First-principles data

crystal & symmetry & case & method & result \\
\hline
Al$_{13}$Os$_4$ & P-1, No. 2 & neutral $\mathrm{Os_{Al}}$ center (site 5 of 7), 34-atom cell & PBE & mean outward shift of the defect site's first shell of neighbours -0.042 Å; largest shift of a host atom 0.152 Å \\
ordered In$_{0.5}$Ga$_{0.5}$Se$_{0.5}$Te$_{0.5}$ & R3m, No. 160 & - & PBE+D3(BJ) & shear modulus (Hill average) 16.88 GPa; Young's modulus (Hill average) 41.99 GPa; elastic constant C11 65.47 GPa; elastic constant C12 18.99 GPa; elastic constant C13 12.97 GPa \\